Computed values

orthorhombic Cu3O4Sr (Cmmm); HSE06 hybrid DFT (remark: doubtful); magnetic moment: 0.1 μ_B/atom
SrPt2In2 (P21/m); optB88-vdW; electronic DOS in a window of about ±0.2 eV centered on the Fermi energy: 0.494 states/eV per atom